Simulation summary

CsRbHOCl (Cm)
functional: r2SCAN meta-GGA
minimum distance between any two atoms: 0.963 Å